* rock-salt NaBr (Fm-3m), (110) surface, 16.7 Å film: PET-MAD-S 1.6+D3(BJ) (machine-learned potential) E_surf 0.4 J/m² [measured: NaBr (Fm-3m): surface energy 0.178 J/m² ((001) face, extrapolated to 0 K, cleavage or contact angle)]
* CoRh (No. 166), (10-10) face, film 6.1 angstroms in thickness: PET-OMat-S (machine-learned potential) E_surf 2.2 J/m²
* NNbTa (No. 129), (100) face, film 4.7 angstroms in thickness: GGA-PBEsol E_surf 2.7 J/m²
* CuPt-ordered AsGa2P, (11-20) face, film 5.9 angstroms in thickness: PET-MAD-S 1.6 (machine-learned potential) E_surf 0.8 J/m²
* NaMoO2 (R-3m), (11-20) surface, 8.5 Å film: GGA-PBEsol E_surf 1.3 J/m²
* Li3PS2Se2 (No. 113), (100) face, film 15.4 angstroms in thickness: r2SCAN meta-GGA (remark: doubtful: it includes the strain energy of another functional's geometry) E_surf 0.3 J/m²
* C49 titanium disilicide, (100) face, film 7.0 angstroms in thickness: GGA-PBEsol E_surf 2.2 J/m²
* W2Mo (I4/mmm), (001) surface, 14.2 Å film: WC (remark: doubtful: it includes the strain energy of another functional's geometry) E_surf 4.3 J/m²
* Cd2S3Se2Zn3 (No. 160), (11-20) face, film 5.9 angstroms in thickness: DFT-LDA E_surf 0.5 J/m²
* face-centered cubic ruthenium, (111) face, film 6.5 angstroms in thickness: WC (remark: doubtful: it includes the strain energy of another functional's geometry) E_surf 2.6 J/m²
* SSeTa4 (No. 99), (110) face, film 9.4 angstroms in thickness: GGA-PBEsol E_surf 1.6 J/m²
* 4H-silver (No. 194), (0001) face, film 16.4 angstroms in thickness: DFT-LDA (remark: doubtful: it includes the strain energy of another functional's geometry) E_surf 1.2 J/m² [measured: Ag (Fm-3m): mean surface energy 1.14 J/m² (crystal-vapor)]
* NbWMo (Fmm2), (010) surface, 9.0 Å film: GGA-PBE (remark: doubtful: it includes the strain energy of another functional's geometry) E_surf 2.8 J/m²
* bcc indium, (110) face, film 10.8 angstroms in thickness: PET-MAD-S 1.6 (machine-learned potential) E_surf 0.3 J/m² [measured: In (phase not stated): mean surface energy 0.674 J/m² (high temperature, printed temperature unit doubtful)]
* AlGaTi2 (No. 47), (110) face, film 6.9 angstroms in thickness: PET-OMat-S (machine-learned potential) E_surf 1.5 J/m²
* AsMn2P (No. 26), (010) face, film 11.8 angstroms in thickness: PET-OMat-S (machine-learned potential) E_surf 1.8 J/m²
* C3V2W (No. 190), (10-10) face, film 8.5 angstroms in thickness: r2SCAN meta-GGA (remark: doubtful: it includes the strain energy of another functional's geometry) E_surf 3.0 J/m²
* δ-AuSn (P63/mmc), (11-20) surface, 4.3 Å film: GGA-PBE E_surf 0.7 J/m²
* CdS2Zn (No. 156), (11-20) face, film 8.0 angstroms in thickness: Stillinger-Weber (force field) E_surf 1.0 J/m²
* fluorite-type AuGa2, (110) face, film 11.0 angstroms in thickness: PET-OMat-S (machine-learned potential) E_surf 0.6 J/m²
* GaVC2 (P63mc), (11-20) surface, 8.3 Å film: PET-OMAD-S (machine-learned potential) E_surf 2.0 J/m²
* cuprite cuprous oxide, (111) face, film 12.4 angstroms in thickness: PET-OMat-S+D3(BJ) (machine-learned potential) E_surf 1.2 J/m²
* orthorhombic calcium titanate, (001) face, film 10.7 angstroms in thickness: rigid-ion Morse (force field) E_surf 1.7 J/m²
* MgTe3Zn2 (No. 44), (100) face, film 4.4 angstroms in thickness: PET-OMAD-S (machine-learned potential) E_surf 0.3 J/m²
* anti-NiAs-type niobium nitride, (10-10) face, film 5.1 angstroms in thickness: GGA-PBE (remark: doubtful: it includes the strain energy of another functional's geometry) E_surf 2.1 J/m²
* pyrite-type nickel diarsenide, (001) face, film 8.7 angstroms in thickness: GGA-PBE E_surf 0.7 J/m²
* wurtzite indium antimonide, (10-10) face, film 8.0 angstroms in thickness: PW91 (remark: doubtful: it includes the strain energy of another functional's geometry) E_surf 0.3 J/m²
* CNVW (No. 160), (11-20) face, film 9.1 angstroms in thickness: GGA-PBE E_surf 2.1 J/m²
* MoN2W (No. 44), (100) face, film 4.3 angstroms in thickness: GGA-PBEsol E_surf 2.3 J/m²
* Li2RhGa (F-43m), (110) surface, 4.2 Å film: GGA-PBE (remark: doubtful: it includes the strain energy of another functional's geometry) E_surf 0.9 J/m²
* rock-salt thorium mononitride (No. 225), (001) face, film 5.1 angstroms in thickness: MACE-MPA-0 (machine-learned potential) E_surf 0.8 J/m²
* MgSe2Zn (No. 156), (11-20) face, film 8.3 angstroms in thickness: PW91 (remark: doubtful: it includes the strain energy of another functional's geometry) E_surf 0.4 J/m²